PBEsol ΔSCF on r2SCAN+rVV10 geometries run on non-crystalline Al₂O₃ carrying 7.2 fluorine atoms per nm² of surface, surface O atom (bonded to Al, and to B of the adsorbate; 0.3 Å above the adsorbate-free surface's top heavy atom) beside reacted BCl3 (split into BCl2 (on O) and Cl (on Al)), coverage 0.90 per nm² (remark: its lab check passed, but had no case like this; one small patch, and a learned potential made the glass; the surface is metastable, as it has a lower form; other products may be lower) finished: BE(O 1s) relative to E_vac of the surface prior to adsorption (single-line experimental calibration) = 538.24 eV, O 1s chemical shift referenced to the substrate's own O 1s line = 0.50 eV
ωB97M-V//ωB97X-D3(BJ) run on gas-phase dissociative ionization e⁻ + InMePh → InMe + Ph⁺ + 2 e⁻ (remark: not checked against measurements) finished: 0 K thermochemical limit for the reaction = 9.63 eV
HSE06 (partly with r2SCAN force constants) + T-matrix and Boltzmann transport run on C [Fd-3m], F on C's site, neutral, 1 unpaired electron, 1e20 defects/cm³ (remark: the same calculation in r2SCAN missed its lab check; leaves out scattering by the defect's spin or reorientation; from a small supercell, whose images affect the defect strongly) finished: avg. phonon-defect scattering rate (ΔM only, f = 4 THz) = 0.014 ns⁻¹, avg. phonon-defect scattering rate (ΔM only, f = 6 THz) = 0.078 ns⁻¹, avg. phonon-defect scattering rate (ΔM only, f = 8 THz) = 0.28 ns⁻¹, avg. phonon-defect scattering rate (ΔM only, f = 12 THz) = 2.2 ns⁻¹, avg. phonon-defect scattering rate (ΔM only, f = 16 THz) = 15 ns⁻¹, avg. phonon-defect scattering rate (ΔM only, f = 24 THz) = 25 ns⁻¹
harmonic transition-state theory on RPBE//rev-vdW-DF2 run on reaction of adsorbed TiH(CH₃)Cl₂ with adsorbed H to form adsorbed Ti(CH₃)Cl₂ and adsorbed H₂ on the Al-terminated (110) facet of Al₃Ti (remark: the saddle is only one stage's, and another may be higher; DFT didn't follow the whole path) finished: log10 of the forward rate coefficient in s⁻¹ per surface site at 200 °C, for unit coverages of the reactants = 4.7, log10 of the forward rate coefficient in s⁻¹ per surface site at 300 °C, for unit coverages of the reactants = 6.3, log10 of the forward rate coefficient in s⁻¹ per surface site at 400 °C, for unit coverages of the reactants = 7.3, log10 of the reverse rate constant in s⁻¹ at 300 °C, per site at unit coverages = 5.5
PBE0-D3(BJ)//ωB97X-D3(BJ) run on gas-phase dissociation HfMeF2 → HfF2 + CH3 (remark: not checked against measurements; the spin-orbit correction may lower a closed shell slightly too much) finished: bond dissociation energy at 0 K = 3.16 eV
r2SCAN + Boltzmann transport run on Al-terminated CsCl-type NiAl(100) with 7.6 C atoms per nm², deposited at random and annealed, mean of 2 samples, 131 Å² surface cell (remark: this method missed its lab check on pure metals) finished: degree of diffuse electron scattering, 1 - p (0 when purely specular) = 0.844, one surface's contribution to (ρ − ρ_0)d in a thick film = 9.60 μΩ cm nm
ωB97M(2)//PBE0-D3(BJ) run on gas-phase reaction Al(OH) → Al + OH (remark: not checked against measurements) finished: bond dissociation enthalpy (BDE) at 298 K = 550.0 kJ/mol
r2SCAN+rVV10 run on initially bare Mo(110), after adsorbing 10.7 F per nm², removal of one surface atom as MoF4(g), 0.84 nm² cell (remark: not checked against measurements; an upper bound) finished: energy cost of removal at the easiest site found, with any ligands abstracted from the surface = 6.54 eV
ωB97M-V//ωB97X-D3(BJ) run on gaseous CoI(CO)2⁻, anion of: dicarbonyliodocobalt (remark: spin-contaminated) finished: ground-state 2S + 1 value = 2
r2SCAN ΔSCF run on amorphous multicomponent oxide with In, Ga and Zn cations in a mole ratio of 1:3:6, nearest metal to an H on metal at interstitial H (charge -1) (remark: not checked against measurements; a learned potential made the glass; some sites include a lasting rearrangement of the glass; most sites probably have a lower form) finished: Ga 2p XPS BE shift variability between sites where the probed atom is Ga (1 SD, n = 7) = 0.24 eV, Zn 2p XPS BE shift variability between sites where the probed atom is Zn (1 SD, n = 9) = 0.27 eV
HSE06 run on Al₀.₂₅Ga₀.₇₅N with Si₃N₄ films on its polar faces, N atom (bonded to 3 Si at 1.74 to 1.82 Å; 1.8 Å from the defect's centre; 1.8 Å into the amorphous Si3N4 from the interface at the N face (000-1) of Al0.25Ga0.75N) at a Si dangling bond (backed by three N) (charge 0; spin moment 1 μB; 1.0 Å into the amorphous Si3N4 from the interface at the N face (000-1) of Al0.25Ga0.75N) in a stack (remark: one small model of the interface) finished: IAO partial charge on N in the ground state = -1.07 e
optB88-vdW//r2SCAN+rVV10 run on amorphous SiO2 with 4.1 OH per nm², MoO2Cl2 adsorbed on a full inhibitor layer of trimethoxy(phenyl)silane (bound by SiPh(OMe)3 + H* → SiC8H11O2* + CH4O; 2.1 per nm²), less one molecule per cell,, 1.45 nm² cell (remark: not checked against measurements; one patch of a glass that a learned potential made; the reference layer relaxed to a lower form; the slab has a lower form) finished: molecular adsorption energy (negative if bound) = -1.07 eV
detailed balance with unit sticking on rev-vdW-DF2 run on surface-bound HI on silicon-terminated Mo₃Si(110) (remark: this method missed its lab check on binding energies; some starts fell apart, so it may be short-lived) finished: log10 k_des(200 °C) in s⁻¹ = 9.6, log10 k_des(300 °C) in s⁻¹ = 10.4, log10 k_des(400 °C) in s⁻¹ = 11.0
r2SCAN on r2SCAN+rVV10 geometries run on bare Si(100) in the p(2×2) buckled-dimer reconstruction, surface Si atom (bonded to 3 Si, and to Ga of the adsorbate; 0.1 Å below the adsorbate-free surface's top heavy atom) beside reacted GaCl3 (split into Ga (on Si) and 3 × Cl (on Si)), coverage 0.85 per nm² (remark: other products may be lower) finished: ground-state Bader charge of Si = 0.04 e, q_Bader(Si) with the core hole (hole charge included) = -1.25 e
r2SCAN run on interstitially incorporated Mg in amorphous In₂O₃, charge +2, Fermi level at mid-gap, mean over cells' lowest sites (remark: not checked against measurements; a learned potential made the glass) finished: E_sol (ref. bulk Mg) = -5.26 eV, solution energy relative to an isolated Mg atom = -6.97 eV
DD-RSH-CAM run on cubic boron nitride, zirconium atom occupying a boron lattice site (remark: this method missed its lab check) finished: max. stable charge state q = 1 e, minimum stable charge q_min = 0.00 e
PBEsol (partly with r2SCAN force constants) + T-matrix and Boltzmann transport run on β-silicon nitride [P6₃/m, No. 176], selenium atom occupying a nitrogen lattice site, 2c (on the threefold axis) N site, charge +1, no free-carrier scattering, 1e20 defects/cm³ (remark: the same calculation in r2SCAN missed its lab check on dopants that give free carriers; the defect's scattering is probably a little low; this method makes the pure crystal's conductivity far too high) finished: average phonon-defect scattering rate at 2 THz due to force-constant changes only = 0.32 ns⁻¹, average phonon-defect scattering rate at 3 THz due to force-constant changes only = 2.9 ns⁻¹, average phonon-defect scattering rate at 4 THz due to force-constant changes only = 6.5 ns⁻¹, average phonon-defect scattering rate at 6 THz due to force-constant changes only = 130 ns⁻¹, average phonon-defect scattering rate at 8 THz due to force-constant changes only = 110 ns⁻¹, average phonon-defect scattering rate at 12 THz due to force-constant changes only = 97 ns⁻¹
scalar-relativistic r2SCAN run on pair of neutral Ti and Y atoms in vacuum, lowest electronic state found, positive if the Y end is positive finished: permanent dipole moment (PDM) at R = 0.25 Å = 1.14 D, permanent dipole moment (PDM) at R = 0.3 Å = 1.46 D, permanent dipole moment (PDM) at R = 0.35 Å = 1.20 D, permanent dipole moment (PDM) at R = 0.4 Å = 0.26 D, permanent dipole moment (PDM) at R = 0.45 Å = -0.96 D, permanent dipole moment (PDM) at R = 0.5 Å = 1.81 D
r2SCAN-D4//ωB97X-D3(BJ) run on the gas-phase dissociative electron attachment e⁻ + MgEtCl → MgCl⁻ + C2H5 (remark: not checked against measurements) finished: 0 K thermochemical limit for the reaction = 0.71 eV
r2SCAN run on 4H-silicon carbide, pair made of a carbon monovacancy and a carbon monovacancy, on the hexagonal site of C and the quasi-cubic site of C, net spin 1 μB at charge +3 and 0 μB at charge +2 (remark: the pair isn't bound at some charges; this method missed its lab check) finished: (3+/2+) thermodynamic transition level above the valence band edge = 0.13 eV, (3+/2+) thermodynamic transition level below the conduction band edge = 2.47 eV
RPBE//PBE0-D3(BJ) run on gas-phase reaction Rh(CH2CHCHCH2)Cp → RhCp + CH2CHCHCH2 (remark: not checked against measurements) finished: molar reaction enthalpy at 298 K = 277.9 kJ/mol
r2SCAN run on glassy InGaZnO₄, In atom (bonded to 5 O; 2.10 Å from the defect) at an O vacancy (charge +2; the missing O was bonded to 1 In, 1 Ga and 1 Zn; nearest metals In at 2.1 Å, Zn at 2.2 Å, Ga at 2.4 Å, Zn at 2.9 Å and Zn at 3.0 Å) (remark: such values missed their lab check, which had only other elements; a learned potential made the glass) finished: ¹¹⁵In NMR quadrupolar coupling parameter C_Q = -218 MHz, EFG tensor asymmetry = 0.40
LDA on r2SCAN+rVV10 geometries run on unsupported (100) nanosheet comprising 6 cationic layers of m-Hf₀.₅Zr₀.₅O₂ (P21/c), Hf and Zr in alternate planes, at -1.5% biaxial strain, bare (remark: not checked against measurements) finished: surface energy per unit area (mean of both faces, relative to the equally strained crystal) = 1.98 J/m², E_rel (ref. bulk m-phase, P21/c, at zero strain) = 546.5 meV per cation, energy of the corresponding bulk at the same strain with respect to unstrained monoclinic (P21/c) bulk = -0.4 meV per cation, absolute vacuum-level difference between the two surfaces = 0.00 eV
RPBE//rev-vdW-DF2 run on H(ads) on Ru(0001) with 1.9 C5H4Et(ads) per nm² already present, 1.59 nm² cell (remark: the same calculation in rev-vdW-DF2 missed its lab check on clean surfaces) finished: formation energy E_f with respect to gaseous H₂ = -0.44 eV
HSE06 on r2SCAN geometries run on amorphous Ga-Zn mixed oxide with a molar Ga-to-Zn ratio of 1:5, O atom (bonded to 4 Zn; 3.38 Å from the defect) at interstitial H (charge +1; as a hydroxyl; nearest metals Zn at 2.4 Å, Zn at 2.5 Å, Zn at 2.5 Å, Zn at 2.6 Å and Zn at 2.6 Å) (remark: such values missed their lab check; a learned potential made the glass) finished: ¹⁷O C_Q = -1.99 MHz
PBEsol run on a 4-atom Rh cluster on bare monoclinic HfO2(-111), lowest form found, unreacted with the surface (remark: the same calculation in r2SCAN+rVV10 missed its lab check) finished: formation energy per metal atom (reference: bulk metal) = 2.19 eV, binding energy per atom relative to free atoms (positive = bound) = 4.48 eV, dissociation energy into adsorbed 2-atom and 2-atom clusters = 1.64 eV
r2SCAN ΔSCF on HSE06 geometries run on coherent epitaxial film of Al₀.₂₅Ga₀.₇₅N on the (0001) surface of GaN, N atom (bonded to 1 H at 1.00 Å and 3 Ga at 1.95 Å; bonded to the added H; 6.4 Å into the GaN from the interface at the N face (000-1) of GaN) at interstitial H (charge +1; 5.4 Å into the GaN from the interface at the N face (000-1) of GaN) in a stack (remark: atoms' shifts narrowly missed their lab check; one small model of the interface; the alloy is an ordered stand-in) finished: N 1s binding energy shift with respect to the same atom without the defect = 1.25 eV
rev-vdW-DF2 run on SiHBr3 adsorbed on Si-terminated NbSi2(10-12) (remark: this method missed its lab check; some starts fell apart, so it may be short-lived) finished: adsorbate binding energy (negative = attractive) = -0.47 eV, E_form (ref. HBr(g), SiH₄(g), H₂(g)) = -2.77 eV
HSE06 run on disilicon dinitride oxide [Cmc2₁, No. 36], iron atom occupying a silicon lattice site, charge -1, spin 5/2, about C1 symmetry, nucleus: Si with 1 O at 1.63 Å and 3 N at 1.67 to 1.74 Å, 2.99 Å from the atom with the most spin (remark: the isotropic part lacks core polarization) finished: ²⁹Si isotropic hyperfine coupling constant = -2.60 MHz, anisotropic ²⁹Si hyperfine constant b (A∥ = a + 2b) = -0.53 MHz
B3LYP-D4/C-PCM with no outer waters run on singly charged C₇H₅O₃ anion in the aqueous phase, singlet, protonated at phenolic O; ligand, in any protonation state: salicylate finished: max. harmonic vib. freq. = 3206 cm-1
r2SCAN run on amorphous multicomponent oxide with In, Ga and Zn cations in a mole ratio of 1:4:1, O atom (neighbours Ga at 1.83 Å (which has 4 O), Zn at 2.04 Å (4 O), In at 2.20 Å (6 O); 3.07 Å from the defect) at an O vacancy (charge +1; the missing O was bonded to 1 Ga and 2 Zn; nearest metals Ga at 1.8 Å, Zn at 2.0 Å, Zn at 2.3 Å, Ga at 3.2 Å and Ga at 3.5 Å) (remark: not checked against measurements; a learned potential made the glass; this form is never the stable one in HSE06) finished: ¹⁷O a_iso = -27.1 MHz, ¹⁷O hyperfine coupling A_xx (smallest-magnitude principal value) = -20.7 MHz, ¹⁷O hyperfine tensor eigenvalue of second-largest magnitude = -20.9 MHz, principal ¹⁷O hyperfine coupling constant of largest magnitude = -39.9 MHz
scalar-relativistic LDA run on pair of neutral Sr and Nb atoms in vacuum, lowest electronic state found, relative to the separate atoms (remark: not checked against measurements) finished: E_int at R = 0.3 Å = 9621.4 eV, E_int at R = 0.35 Å = 6433.0 eV, E_int at R = 0.4 Å = 4532.0 eV, E_int at R = 0.45 Å = 3278.4 eV, E_int at R = 0.5 Å = 2339.2 eV, E_int at R = 0.6 Å = 1278.2 eV